Calculated properties

r2SCAN on r2SCAN+rVV10 geometries gives intact adsorbed AlH3(NMe3) on adsorbate-free Ru(0001) (coverage 0.99 per nm²) a Φ (with adsorbate) of 2.66 eV.
LAK with a full core hole on r2SCAN geometries gives an O atom (neighbours Ga at 1.87 Å (which has 4 O), Zn at 2.06 Å (4 O), Ga at 2.18 Å (5 O), In at 2.23 Å (5 O)) in a-InGaZnO₄ model prepared by cooling at 270 K/ps (defect-free, quenched sample 5, 1 eV broadening, energy scale calibrated to ZnO's measured peak) (remark: not checked against measurements; a learned potential made the glass) a peak absorption cross section at the oxygen K edge (1st peak out of 2) of 1.17 Mb and a σ_abs at O K-edge peak 2 of 2 of 0.74 Mb.
r2SCAN + one-dimensional multiphonon theory with HSE06 coupling gives O on N's site in h-BN (P63/mmc) (net spin 0 μB at charge +1 and 1 μB at charge 0) (remark: from an extrapolated curve; near or past the s-wave limit, so it only shows fast capture; such values missed their lab check badly, and real capture can be far faster) a direct MPE electron capture cross section at 300 K (initial charge +1) of 5.6e-13 cm².
rev-vdW-DF2 gives the band of the C-H stretch of CH2 bonded to C and N (the lower in wavenumber of 2 such; 3 modes per cell) at the reacting site after the step O-H* + Hf(NEt2)4 → O-Hf(NEt2)3* + HNEt2 on α-cristobalite SiO₂(101) with a single-silanol density of 4.9 nm⁻² (1.6 nm² cell) (remark: such values missed their lab check in r2SCAN+rVV10; the product may have lower forms) a harmonic vibrational frequency (intensity-weighted average) of 2844 cm^-1.
PBEsol ΔSCF on r2SCAN+rVV10 geometries predicts that a C atom (bonded to O and 3 C) of intact adsorbed tBuOH on amorphous HfO2 with 6.7 OH per nm² (coverage 0.84 per nm²) (remark: not checked against measurements; one small patch, and a learned potential made the glass) has a core-level C 1s binding-energy shift (relative to C bonded to O and 3 C in gaseous tBuOH) of -0.43 eV.
ωB97M-V/C-PCM//B3LYP-D4 gives Si–N bond cleavage in the silicon nitride cluster model Si(NHSiH₃)₂F-NHSiH₃ by HF with H₃PO₄ in aqueous solution (3 further explicit waters, etchant at 1 mol/L, its parts already together, associative path) (remark: this method missed its lab check; no saddle was found, so a constrained structure stands in for it) a relative Gibbs energy of TS1 (Si-F formation, 25 °C, separated reactants taken as zero) of 48.8 kJ/mol.
hybrid DFT (HSE06) gives monoclinic (P21/c) Hf₀.₅Zr₀.₅O₂ with Al on 6.25% of cation sites and F on 3.12% of anion sites (stress-free, one quasi-random Hf15Zr15Al2O62F2 cell) (remark: not checked against measurements) a calculated VBM–CBM gap (counting any defect levels) of 5.54 eV.
PBE0-D3(BJ)//ωB97X-D3(BJ) predicts that the gas-phase dissociative electron attachment e⁻ + Zn(dmp)2 → Zn(dmp)⁻ (rearranged) + dmp (dmp: 3-dimethylaminopropyl) (remark: not checked against measurements) has a thermodynamic threshold energy at 0 K of 2.71 eV.
ωB97M-V/C-PCM//B3LYP-D4 with no outer waters predicts that [Cr(C₃H₂O₄)(H₂O)₄]⁺(aq) + C₃H₂O₄²⁻(aq) ⇌ [Cr(C₃H₂O₄)₂(H₂O)₂]⁻(aq) + 2 H₂O (ligand, in any protonation state: malonate) (remark: the same calculation in ωB97M-V/SMD missed its lab check) has a base-10 logarithm of the binding constant K at 25 °C of 29.2.
PBEsol on HSE06 geometries predicts that a silicon–lithium defect pair (Si_Al–Li_Al) in wurtzite aluminium nitride (No. 186) (charge 0, spin 1/2, about C1 symmetry, nucleus: Al with 4 N at 1.87 to 1.91 Å, 1.89 Å from the atom with the most spin, the lower in isotropic coupling's size of 2 such) has a ²⁷Al C_Q of 5.16 MHz and a net unpaired spin inside the atomic Voronoi polyhedron of -0.001 electrons.
PBE0-D3(BJ)/SMD//B3LYP-D4 with no outer waters gives the aqueous conversion of [Cr(C3H2O4)(OH)(H2O)3] (octahedral, quartet, ligand bound by 2 carboxyl O) to [Cr(C3H2O4)(OH)(H2O)4] (octahedral, quartet, ligand bound by 1 carboxyl O) (balanced by liquid water; ligand, in any protonation state: malonate) (remark: not checked against measurements) a ΔG°(25 °C) of 34.2 kJ/mol.
PBEsol on HSE06 geometries predicts that a hafnium–hafnium defect pair (Hf_Al–Hf_Al) in theta-aluminum(III) oxide (charge +1, spin 1/2, on the Al site with 6 O at a mean 1.93 Å and the Al site with 6 O at a mean 1.93 Å, about Cs symmetry, nucleus: Al with 6 O at 1.83 to 2.05 Å, 3.15 Å from the atom with the most spin) has a ²⁷Al C_Q of 5.13 MHz and a net unpaired spin inside the atomic Voronoi polyhedron of 0.002 electrons.
HSE06-D3(BJ)//r2SCAN+rVV10 predicts that the reaction O-H* + MgCp2 → O-Mg(C5H5)* + CpH (first ligand exchange) on hydroxylated anatase TiO₂(001), OH_t density = 4.7 nm⁻² (t = terminal) (1.28 nm² cell) (remark: not checked against measurements; a structure isn't fully relaxed) has a pre-reaction adsorption energy, negative when bound of -1.10 eV.
rev-vdW-DF2//r2SCAN+rVV10 predicts that the reaction Al(NH3)2* + 3 F* → Al vacancy + AlF3(NH3)2(g) at a top Al atom (originally bonded to 5 F) on non-crystalline AlF₃ (1.39 nm² cell) (remark: not checked against measurements; one site of one small amorphous model) has a desorption energy of the volatile etch product of 3.41 eV.
r2SCAN+rVV10 gives polar orthorhombic (Pca21) ZrO2 with Zn on 3.12% of the cation sites and compensating vacancies on 1.56% of the O sites ((111) film at +2% biaxial strain, one quasi-random Zr31ZnO63 cell, lowest unconstrained path found for polarization reversal in 32 formula units) a volume per cation at the transition state of 34.37 Å³ and a calculated VBM–CBM gap (at the transition state) of 4.27 eV.
r2SCAN+rVV10//rev-vdW-DF2 gives the reaction NiCp(NO)* → Ni(NO)* + (Cp)* on Al/Ni-terminated NiAl(110) precovered with 22.4 Ni per nm² (0.94 nm² cell) (remark: the same calculation in rev-vdW-DF2 missed its lab check on clean surfaces' barriers; the surface itself rearranges; may include the slab's own magnetism; the layer rearranges into a higher form than its reference, and a lower one may exist; the clean surface was searched harder than the layer; only an estimate, as no saddle converged; it binds differently on the clean surface) a ΔE_TS relative to the clean surface (gas-phase reference for both) of -2.56 eV.
r2SCAN+rVV10 predicts that a short-circuited ZrN(110)/Hf₀.₅Zr₀.₅O₂(001)/ZrN(110) capacitor with a ferroelectric Pca2_1 film (8 cation planes thick, ordered alloy, rock-salt ZrN strained to fit the film, abrupt single-domain model, polarization counted from cubic fluorite, planes counted from the interface that the polarization points away from) (remark: not checked against measurements; the electrode is strained by up to 6.4%; an electrode reconstructed) has a plane-resolved DOS at E = E_F in cation plane no. 1 of 0.026 per eV per cation, a plane-resolved DOS at E = E_F in cation plane no. 2 of 0.0016 per eV per cation, a plane-resolved DOS at E = E_F in cation plane no. 3 of 0.00015 per eV per cation, a plane-resolved DOS at E = E_F in cation plane no. 4 of 3.6e-05 per eV per cation, a plane-resolved DOS at E = E_F in cation plane no. 5 of 0.00015 per eV per cation and a plane-resolved DOS at E = E_F in cation plane no. 6 of 0.0016 per eV per cation.
r2SCAN+rVV10 predicts that a top Sn atom (originally bonded to 5 O and 1 F) carrying 2 CF3COO (the surface has 2 F fewer) on fluorinated (110)-oriented rutile SnO₂ with a surface fluorine concentration of 9.3 atoms nm⁻² (1.29 nm² cell) (remark: a state may be metastable; sensitive to the slab's thickness) has a Bader atomic charge of Sn of 2.64 e, a summed ligand Bader charge of -1.27 e, a displacement of the Sn atom away from the surface of 0.15 Å, a shortest bond length between the Sn atom and the surface of 2.07 Å and a number of bonds still linking the Sn atom to the surface of 5.
r2SCAN+rVV10 gives the short-circuited Ti/wz-Al₀.₈₆Sc₀.₁₄N/Ti heterostructure with all layers (0001)-oriented (8 cation planes thick, ordered alloy with zigzag chains of the rarer cation, hcp Ti strained to fit the film, single domain, planes counted from the interface that the polarization points away from) (remark: not checked against measurements; an interface reacted) a plane-resolved DOS at E = E_F in cation plane no. 7 of 0.0056 per eV per cation and a plane-resolved DOS at E = E_F in cation plane no. 8 of 0.039 per eV per cation.
RPBE ΔSCF on r2SCAN+rVV10 geometries predicts that a surface Ta atom (bonded to 3 N, and to Cl and Hf of the adsorbate; 0.1 Å above the adsorbate-free surface's top heavy atom) beside reacted HfCl4 (split into Cl2Hf (on Ta) and 2 × Cl (on Ta)) on bare θ-TaN(0001), ending in Ta (coverage 1.12 per nm²) (remark: its lab check passed, but had no case like this; the surface is metastable, as it has a lower form; other products may be lower) has a Ta 4f7/2 relative binding energy (substrate line set to zero) of -0.52 eV.
LAK on r2SCAN geometries gives an O atom (neighbours Ga at 1.85 Å (which has 4 O), In at 2.06 Å (4 O), Zn at 2.06 Å (4 O); 3.37 Å from the defect) at an O vacancy (charge +2; the missing O was bonded to 1 In, 1 Ga and 1 Zn; nearest metals Ga at 2.0 Å, Zn at 2.3 Å, In at 2.8 Å, Ga at 3.1 Å and Zn at 3.1 Å) in amorphous oxide with a metal composition of In:Ga:Zn = 1:4:1 (remark: such values missed their lab check; a learned potential made the glass; includes a lasting rearrangement of the glass) a C_Q(¹⁷O) of 5.44 MHz and a quadrupolar asymmetry parameter η_Q of 0.31.
LAK on r2SCAN geometries gives a Ga atom (bonded to 4 O; 2.70 Å from the defect) at interstitial H (charge -1; as H on metal; nearest metals In at 1.8 Å, In at 2.2 Å, Ga at 2.7 Å, Zn at 2.8 Å and Ga at 2.9 Å) in amorphous oxide with a metal composition of In:Ga:Zn = 2:1:2 (remark: such values missed their lab check; a learned potential made the glass; usually not the lowest form at this charge) a ⁷¹Ga quadrupole coupling C_Q (eQV_zz/h) of 21.2 MHz.
transition-state theory on r2SCAN+rVV10 gives the reaction As-Se + NH3 → As-NH2 + H-Se of one molecule with one As-Se bond in non-crystalline As₂Se₃ (at one 2.41 Å bond picked as typical, with the attacked As bonded to 3 Se, and the leaving Se to 2 As at an angle of 94° to the bond) (remark: not checked against measurements; a learned potential made the glass; other bonds change too; may be several orders of magnitude too high; includes the molecule's move from another atom, where it may react more easily; a higher saddle may lie on the way; no tunnelling or back reaction) a log10 of the first-order rate constant in s⁻¹ at 25 °C for a molecule adjacent to the bond of -15.6.
a mean-field microkinetic model on rev-vdW-DF2 (worse than guessing on published processes) predicts that thermal ALD of PtSi on Si-terminated PtSi(011) (b < a < c setting) using Pt(CH₂CHCH₂)₂ followed by SiH₄ (doses: 10 Pa for 2 s then 100 Pa for 10 s, with 5 s purges) (remark: this model missed its lab check; growth from the precursor alone may be false; the model has no sink for the precursor's carbon, so any that stays limits growth; no sign that the precursor is stable; saturation is unsure, as dense layers rebuild the surface; rests on which adsorbates are assumed to crowd each other; a dose's limit may be the assumed depth at some temperatures; near this end, a gap in growth may be false, as a full layer can jam in the model) has an upper temperature limit of the ALD window (scanned from 50 to 400 °C) of 200 °C.